DFT results

r2SCAN run on ordered Mg1.5Zn0.5Au (space group P4/mmm, tetragonal), Pt substituting for Au (PtAu), 1-in-16 replacement finished: density of states within about 0.4 eV of the Fermi level = 0.262 states/eV per atom
PBEsol run on Sc4BiSb2 (space group I-42d, tetragonal), neutral Bi vacancy (VBi), calculated in a cell of 28 atoms finished: density of states within about 0.4 eV of the Fermi level = 1.079 states/eV per atom